Computed values

| Formula | Space group | Case | Theory | Remark | Result |
|---|---|---|---|---|---|
| In-Zn-O in the amorphous phase (In:Zn at. ratio 1:2) | - | Zn atom (bonded to 4 O at 1.87 to 2.09 Å), quenched structure 4, no defects | LAK on r2SCAN geometries | such values missed their lab check; a learned potential made the glass | C_Q (e²qQ/h) of ⁶⁷Zn -23.3 MHz |
| SiO2 | P42/mnm | rutile-type structure, in tension along [110], other stresses relaxed | r²SCAN | - | lateral strain ε_lat normal to the plane containing the load axis and [001] at 1% longitudinal tensile strain 0.1 %; lateral strain ε_lat normal to the plane containing the load axis and [001] at 2.5% longitudinal tensile strain 0.2 % |